Calculated properties

compound; symmetry; system; functional; remark; result
pristine Mo(110); -; band of the antisymmetric W-F stretch of F bonded to Mo and W (2 modes per cell) at the reacting site after the step WF6 → WF5* + F*, 1.1 nm² per periodic cell; rev-vdW-DF2; "not checked against measurements; the product may have lower forms"; out-of-plane IR intensity per cell 0.2 km/mol
wurtzite AlN; -; iron atom occupying an aluminum lattice site (FeAl), charge -1, spin 2, about Cs symmetry, nucleus: N with 3 Al at 1.84 Å and 1 Fe at 2.08 Å, 2.08 Å from the atom with the most spin; hybrid DFT (HSE06); -; "¹⁴N principal hyperfine coupling constant (smallest in magnitude) 1.59 MHz; ¹⁴N A-tensor eigenvalue of intermediate magnitude 2.20 MHz; ¹⁴N hyperfine A-tensor eigenvalue with the largest absolute value 3.39 MHz; core spin-polarisation contribution to the ¹⁴N Fermi contact term -0.48 MHz"
β-Si₃N₄ (0001) surface without adsorbates; -; "C atom (in CH3; bonded to 3 H, and to Si of the surface) of the adsorbed product of the step AlMe2(OiPr) → AlMe(OiPr)* + Me*, θ = 0.67 nm⁻²"; r2SCAN on r2SCAN+rVV10 geometries; "the surface is metastable, as it has a lower form; the product may have lower forms"; "ground-state partial charge on C from Bader analysis -0.79 e; net Bader charge of the core-ionized carbon atom, core-hole charge included -1.44 e; number of electrons gained by the adsorbate on core-hole formation from Bader analysis, which overestimates the charge transfer 0.24"
dimerized Si(100) (2×1) with a single Cl chemisorbed on every dimer atom; -; one impact of a neutral 25 eV F atom, normal incidence, aimed 0.1 Å from the highest Si atom, on a line passing 0.75 Å from an Cl 1.9 Å above the top and 0.10 Å from an Si at the top, slab at 0 K, depths below the host's highest atom, negative above it; r2SCAN molecular dynamics; one trajectory, not a mean; "potential energy gained by the system at time 0.6 fs -0.37 eV; potential energy gained by the system at time 4.5 fs -0.43 eV; potential energy gained by the system at time 8.4 fs -0.33 eV; potential energy gained by the system at time 12.4 fs 2.29 eV; potential energy gained by the system at time 16.3 fs 9.50 eV; potential energy gained by the system at time 17.1 fs 8.72 eV"
Ni2Al3; P-3m1; free-standing 1.8 nm thick (10-10) film, 16 atomic layers, both faces Al-terminated, 300 K, current along [0001]; DFT (r2SCAN); not checked against measurements; "conductance per unit width in the ballistic limit 7.81 G₀/nm; Sharvin conductance per unit cross section G_Sh/A 0.336 ×10¹⁵ S/m²; ballistic G/A as a fraction of the bulk value 0.786; σ/σ_bulk in the constant relaxation time approximation with τ = τ_bulk 0.638"
TiSi₂; Cmcm; vacancy-assisted lanthanum migration, substituting for Si, with an Si vacancy partner, cell setting a < c < b; optB86b-vdW on r2SCAN geometries; the same calculation in r2SCAN missed its lab check; diffusion activation energy at constant vacancy concentration -0.09 eV
Ag(111) + 13.9 Br/nm² (adsorbed on the bare surface); -; reaction HBr(g) → Br(surface) + 1/2 H2(g), 0.86 nm² slab cell; rev-vdW-DF2//r2SCAN+rVV10; "r2SCAN+rVV10 missed its lab check; a rebuilt layer, which a real surface needn't reach"; mean reaction energy between zero coverage and this coverage -0.65 eV
bare (110) surface of GaSb; -; etch step XeF2(g) → 2 F (each on 1 Ga) + Xe (near the surface, with no covalent bond to it) (XeF2 breaking its Xe-F bond), A_cell = 1.58 nm²; HSE06-D3(BJ)//r2SCAN+rVV10; not checked against measurements; ΔE (separated reactants → product) -5.12 eV
Si-terminated PtSi(011) with one Si atom in the surface plane replaced by Pd; -; unit cell with b < a < c; rev-vdW-DF2; -; "z(Pd) − z(top atoms of clean surface) 0.16 angstrom; Pd displacement from the ideal lattice site 0.22 angstrom; Pd–Si nearest-neighbour distance 2.40 angstrom; Pd–Pt nearest-neighbour distance 2.72 angstrom; q_Bader(Pd) -0.17 e; largest shift in a host atom's position 0.39 angstrom"
In-Ga-O in the amorphous phase (In:Ga at. ratio 1:5); -; "Ga atom (bonded to 4 O; to 5 O without the defect; 2.19 Å from the defect) at an O vacancy with one H 4.1 Å away (charge +1; as H on metal; the missing O was bonded to 3 Ga; the metals nearest to the vacant site are Ga at 2.2 Å, Ga at 2.6 Å, Ga at 2.9 Å, Ga at 3.1 Å and Ga at 3.1 Å)"; HSE06 on r2SCAN geometries; "such values missed their lab check; a learned potential made the glass"; C_Q(⁷¹Ga) -16.8 MHz
hydroxylated α-Al₂O₃(0001), with 15.3 bridging OH per nm²; -; reaction O-H* + Ta(OEt)5 → O-Ta(OEt)4* + EtOH (first ligand exchange), A_cell = 1.37 nm²; r2SCAN+rVV10; "crowded by its periodic images; charges from the smooth valence density"; q_Bader(reacting Ta) at the TS 2.98 e
ZnTe; F-43m; hydrogen-aluminum pair (Hᵢ–Al(Zn)), global-minimum configuration found for each charge state; DD-r2SCAN; not checked against measurements; "Ω_rel at q = 0 4.7 Å³; strain derivative of the formation energy in charge state 0 under tensile biaxial strain in the (001) plane -13 meV/%; minimum ∂E_form/∂ε over orientations, uniaxial tension along [110] with lateral relaxation, charge state 0 -12 meV/%; strain derivative of the defect formation energy for uniaxial stress along [110] (tensile strain positive), charge state 0, maximum over defect orientations -1 meV/%"